Computed values

Task: estimate the transition-state theory on optB88-vdW//r²SCAN+rVV10 result for the reaction C8H11O2Si* + H2 → C8H12O2Si + H* at a full inhibitor layer of trimethoxy(phenyl)silane (bound by SiPh(OMe)3 → SiC8H11O2* + CH3O*; 1.1 per nm²) on clean TiN(100) surface (1.78 nm² cell, gas at 10 Pa) (remark: r2SCAN+rVV10 missed its lab check on layers' densities and losses; its electronic state is in doubt; other bonds change too).
Answer: log10 of the net rate per site in s⁻¹, ignoring competing reactions (150 °C) -24.0, log10 of the net rate per site in s⁻¹, ignoring competing reactions (250 °C) -19.1, log10 of the net rate per site in s⁻¹, ignoring competing reactions (350 °C) -15.8 and log10 of the net rate per site in s⁻¹, ignoring competing reactions (450 °C) -13.4

Task: estimate the transition-state theory on rev-vdW-DF2//r²SCAN+rVV10 result for the reaction MoO2Cl2 → MoO2Cl* + Cl* at a full inhibitor layer of acetic acid (bound by AcOH → C2H3O2* + ½ H2; 5.2 per nm²) on pristine cubic TaN(100), distorted (1.54 nm² cell, gas at 10 Pa) (remark: not checked against measurements; no saddle was found; the adsorbed precursor is ionized, so this holds only at about one per cell; the ideal slab's distortion is peculiar to this cell; the product can fall back, so it assumes a further step that takes 1 s; the products lie above the transition state; with estimated vibrations).
Answer: log10 of the net rate per site in s⁻¹, ignoring competing reactions (250 °C) -28.9, log10 of the net rate per site in s⁻¹, ignoring competing reactions (400 °C) -25.8 and log10 of the net rate per site in s⁻¹, ignoring competing reactions (550 °C) -23.8

Task: estimate the transition-state theory on r²SCAN+rVV10 result for the reaction O-[C3H9Si]* + ZrCp(NMe2)3 → O-Zr(C5H5)(NMe2)2* + [C3H9Si]NMe2 (ZrCp(NMe2)3 = (cyclopentadienyl)tris(dimethylamido)zirconium) at a full inhibitor layer of (dimethylamino)trimethylsilane (bound by SiMe3(NMe2) + H* → SiC3H9* + C2H7N; 2.5 per nm²) on a-HfO2 slab with 6.7 surface OH per nm² (1.19 nm² cell, gas at 10 Pa) (remark: not checked against measurements; a higher saddle may lie on the way; a spectator ligand has slipped on or left its metal; from a constrained structure, not a true saddle; one patch of a glass that a learned potential made; with estimated vibrations).
Answer: log10 of the net rate per site in s⁻¹, ignoring competing reactions (150 °C) -31.3, log10 of the net rate per site in s⁻¹, ignoring competing reactions (250 °C) -26.4 and log10 of the net rate per site in s⁻¹, ignoring competing reactions (350 °C) -23.0

Q: What does transition-state theory on optB88-vdW//r²SCAN+rVV10 give for the reaction [C6H5FN]* + MoCl5 → Cl* + [C6H5FN]MoCl4 at a full inhibitor layer of FC6H4NH2 (bound by FC6H4NH2 + OH* → C6H5NF* + H2O; 3.6 per nm²), less one molecule per cell, on a-Al2O3 slab with 7.2 surface OH per nm² (1.11 nm² cell, gas at 10 Pa) (remark: not checked against measurements; from a constrained structure, not a true saddle; one patch of a glass that a learned potential made; the products lie above the transition state; the separated products may be too high; the slab has a lower form; with estimated vibrations)?
A: The log10 of the net rate per site in s⁻¹, ignoring competing reactions (250 °C) is -0.4, the log10 of the net rate per site in s⁻¹, ignoring competing reactions (400 °C) is -0.8 and the log10 of the net rate per site in s⁻¹, ignoring competing reactions (550 °C) is -1.0.

Task: estimate the transition-state theory on r²SCAN+rVV10 result for the reaction MoF6 → MoF5* + F* at a full inhibitor layer of butanal (bound by butanal → C4H7O* + ½ H2; 5.9 per nm²) on bare Mo(110) slab (1.54 nm² cell, gas at 10 Pa) (remark: not checked against measurements; each molecule is taken to wait as the bound ion; from a constrained structure, not a true saddle; the adsorbed precursor is ionized, so this holds only at about one per cell; the inhibitors move aside, over an unknown barrier; the product can fall back, so it assumes a further step that takes 1 s; the top may be a constrained point on the way into the layer; with estimated vibrations).
Answer: log10 of the net rate per site in s⁻¹, ignoring competing reactions (250 °C) -2.2, log10 of the net rate per site in s⁻¹, ignoring competing reactions (400 °C) 0.5 and log10 of the net rate per site in s⁻¹, ignoring competing reactions (550 °C) -1.2

Task: estimate the transition-state theory on r²SCAN+rVV10 result for the reaction CoCp(CO)2 → Co(C5H5)(CO)* + CO (CoCp(CO)2 = dicarbonyl(cyclopentadienyl)cobalt) at a full inhibitor layer of bis(dimethylamino)dimethylsilane (bound by SiMe2(NMe2)2 + H* → SiC4H12N* + C2H7N; 2.1 per nm²) on a-SiO2 slab with 4.1 surface OH per nm² (1.45 nm² cell, gas at 10 Pa) (remark: not checked against measurements; its electronic state is in doubt; one patch of a glass that a learned potential made; the slab has a lower form; with estimated vibrations).
Answer: log10 of the net rate per site in s⁻¹, ignoring competing reactions (150 °C) -19.2, log10 of the net rate per site in s⁻¹, ignoring competing reactions (250 °C) -15.6 and log10 of the net rate per site in s⁻¹, ignoring competing reactions (350 °C) -13.1

Q: What does transition-state theory on optB88-vdW//r²SCAN+rVV10 give for the reaction Ru(EtCp)2 → C14H17Ru* + H* (by C-H scission; Ru(EtCp)2 = bis(ethylcyclopentadienyl)ruthenium) at a full inhibitor layer of 1,3-diisopropylimidazol-2-ylidene (bound by IiPr → IiPr*; 1.3 per nm²) on bare Cu(111) slab (1.48 nm² cell, gas at 10 Pa) (remark: not checked against measurements; assumes that the H is carried off; with estimated vibrations)?
A: The log10 of the net rate per site in s⁻¹, ignoring competing reactions (150 °C) is -15.8, the log10 of the net rate per site in s⁻¹, ignoring competing reactions (250 °C) is -12.9 and the log10 of the net rate per site in s⁻¹, ignoring competing reactions (350 °C) is -10.9.

Task: estimate the transition-state theory on r²SCAN+rVV10 result for the reaction Ge2H6 → GeH2(GeH3)* + H* on bare Ge(100), with buckled dimers (p(2×2)) (1.28 nm² cell, gas at 10 Pa) (remark: this method missed its lab check on sticking probabilities; a lower path may exist; the product can fall back, so it assumes a further step that takes 1 s).
Answer: log10 of the net rate per site in s⁻¹, ignoring competing reactions (150 °C) 2.0, log10 of the net rate per site in s⁻¹, ignoring competing reactions (250 °C) 1.6, log10 of the net rate per site in s⁻¹, ignoring competing reactions (350 °C) 0.9 and log10 of the net rate per site in s⁻¹, ignoring competing reactions (450 °C) -0.8

Task: estimate the transition-state theory on HSE06-D3(BJ)//r²SCAN+rVV10 result for the reaction [C2H5O]* + Hf(NMe2)4 → NMe2* + [C2H5O]Hf(NMe2)3 (Hf(NMe2)4 = tetrakis(dimethylamido)hafnium) at a full inhibitor layer of ethanol (bound by EtOH + OH* → C2H5O* + H2O; 5.7 per nm²), less one molecule per cell, on w-CoO(0001) with a bridging OH density of 5.7 × 10¹⁴ cm⁻² (Co native oxide model) (1.40 nm² cell, gas at 10 Pa) (remark: not checked against measurements; from a constrained structure, not a true saddle; in the adsorbed product the ligand only bridges to the surface; other bonds change too; with estimated vibrations).
Answer: log10 of the net rate per site in s⁻¹, ignoring competing reactions (150 °C) -11.5, log10 of the net rate per site in s⁻¹, ignoring competing reactions (250 °C) -10.3 and log10 of the net rate per site in s⁻¹, ignoring competing reactions (350 °C) -9.5

Task: estimate the transition-state theory on rev-vdW-DF2//r²SCAN+rVV10 result for the reaction MoCl5 → MoCl4* + Cl* at a full inhibitor layer of butylsilane (bound by SiH3(nBu) → SiC4H11* + ½ H2; 4.7 per nm²) on bare W(110) slab (1.48 nm² cell, gas at 10 Pa) (remark: not checked against measurements; from a constrained structure, not a true saddle; its electronic state is in doubt; other bonds change too; the adsorbed precursor is ionized, so this holds only at about one per cell; the inhibitors move aside, over an unknown barrier; the top is only an upper limit; the top may be a constrained point on the way into the layer; with estimated vibrations).
Answer: log10 of the net rate per site in s⁻¹, ignoring competing reactions (250 °C) -2.7, log10 of the net rate per site in s⁻¹, ignoring competing reactions (400 °C) -2.3 and log10 of the net rate per site in s⁻¹, ignoring competing reactions (550 °C) -2.0

Q: What does transition-state theory on optB88-vdW//r²SCAN+rVV10 give for the reaction CoCp(CO)2 → C7H4CoO2* + H* (by C-H scission; CoCp(CO)2 = dicarbonyl(cyclopentadienyl)cobalt) on bare Co(0001) slab (0.84 nm² cell, gas at 10 Pa) (remark: r2SCAN+rVV10 missed its lab check on sticking probabilities; assumes that the H is carried off; other bonds change too; with estimated vibrations)?
A: The log10 of the net rate per site in s⁻¹, ignoring competing reactions (150 °C) is 3.2, the log10 of the net rate per site in s⁻¹, ignoring competing reactions (250 °C) is 4.2, the log10 of the net rate per site in s⁻¹, ignoring competing reactions (350 °C) is 4.2 and the log10 of the net rate per site in s⁻¹, ignoring competing reactions (450 °C) is 4.2.

Q: What does transition-state theory on ωB97M-V//r²SCAN+rVV10 give for the reaction Ru(C5H5)Et(CO)2* + H2 → RuH(C5H5)(CO)2* + C2H6 on amorphous Si3N4 with 4.3 NH2 and 4.3 NH per nm², carrying the product of RuCpEt(CO)2 → RuC9H10O2* (with new covalent bonds) (1.16 nm² cell, gas at 10 Pa) (remark: not checked against measurements; a higher saddle may lie on the way; an approximate top, which may be no true saddle; its edge-sharing tetrahedra may be unusually reactive; one patch of a glass that a learned potential made; the adsorbed and transition states count from slightly different forms of the surface; the reference surface relaxed to a lower form; the slab has a lower form; with estimated vibrations)?
A: The log10 of the net rate per site in s⁻¹, ignoring competing reactions (150 °C) is -21.2, the log10 of the net rate per site in s⁻¹, ignoring competing reactions (250 °C) is -16.7, the log10 of the net rate per site in s⁻¹, ignoring competing reactions (350 °C) is -13.6 and the log10 of the net rate per site in s⁻¹, ignoring competing reactions (450 °C) is -11.4.